Computed values

Crystal; Symmetry; System; experimental value; Method; Remark; Result
tetragonal Ga3Te4; I41/amd; Sn_{Ga} (6-fold site), 1 in 12; -; PBEsol; -; "a-axis length 8.273 Å; c 11.74 Å; ⟨d⟩ from the doped site to its 6 NNs 3.013 Å; lattice volume change on a per-atom basis 1.927 %"
PbSi3Ge4; Amm2; Bi substituting for Pb, 1 in 4; -; PBE; -; "a-axis length 4.098 Å; cell parameter along the b axis 8.277 Å; c 11.66 Å; ⟨d⟩ from the doped site to its 4 NNs 2.720 Å; lattice volume change on a per-atom basis 1.048 %"
orthorhombic Al2GaN3; Cmc21; -; -; PBEsol; -; "a-axis length 9.401 Å; cell parameter along the b axis 5.426 Å; c 5.062 Å"
monoclinic Al2GaIn2Sb5; Cm; -; -; PBE; -; "a-axis length 7.825 Å; cell parameter along the b axis 4.518 Å; c 18.64 Å"
TiPtSi; F-43m; -; -; PBE; -; a-axis length 5.902 Å
WMoS2Te2; P3m1; Bi substituting for Te (next to 3 Mo), 1 in 8; -; PBE+D3(BJ); -; "a-axis length 3.326 Å; c 12.76 Å; ⟨d⟩ from the doped site to its 3 NNs 2.890 Å; lattice volume change on a per-atom basis 0.173 %"
monoclinic VHfS4; Pc; -; -; PBEsol; -; "a-axis length 5.840 Å; cell parameter along the b axis 6.095 Å; c 5.855 Å; theoretical density 5.700 g/cm3; mean nearest-neighbor separation 2.389 Å; β (conventional cell) 90.65 degrees"
Mg3Zn2O5; C2/m; -; -; PBE; -; "a-axis length 10.04 Å; cell parameter along the b axis 3.035 Å; c 7.421 Å"
TaWMo; Cmmm; -; -; PBE; -; "a-axis length 3.212 Å; cell parameter along the b axis 13.55 Å; c 4.588 Å; theoretical density 15.33 g/cm3; mean nearest-neighbor separation 2.743 Å; shortest interatomic distance d_min 2.712 Å"
FeSe; P63mc; -; FeSe (P4/nmm): density = 6.7 g/cm³ (300 K); PBE; not the ground state; "a-axis length 3.897 Å; c 6.691 Å; theoretical density 5.088 g/cm3; mean nearest-neighbor separation 2.418 Å; shortest interatomic distance d_min 2.418 Å"
rhombohedral ordered AlAs0.75Sb0.25; R3m; -; -; PBE; -; "a-axis length 4.141 Å; c 40.64 Å; theoretical density 3.751 g/cm3; mean nearest-neighbor separation 2.505 Å; shortest interatomic distance d_min 2.482 Å"
LiCo6P4; P-6m2; -; -; r2SCAN; -; "a-axis length 6.468 Å; c 3.316 Å"
Mn3Fe3Ge2; Amm2; -; -; PBE; -; "a-axis length 4.167 Å; cell parameter along the b axis 5.156 Å; c 8.908 Å"
monoclinic ordered WSe1.5S0.5; Cm; -; -; r2SCAN+D3(BJ); -; "a-axis length 13.08 Å; cell parameter along the b axis 3.268 Å; c 5.657 Å; theoretical density 8.831 g/cm3; mean nearest-neighbor separation 2.466 Å; β (conventional cell) 98.11 degrees"
W; -; -; a = 3.165 Å (bcc, hydrogen annealed at 1400 C), density = 19.3 g/cm³ (bcc, wire); PBEsol; -; "a-axis length 3.153 Å; theoretical density 19.48 g/cm3; mean nearest-neighbor separation 2.731 Å; shortest interatomic distance d_min 2.731 Å"
hexagonal La2Mg17; P63/mmc; -; a = 10.359, c = 10.24 Å (Th2Ni17 type); PBE; -; "a-axis length 10.36 Å; c 10.15 Å"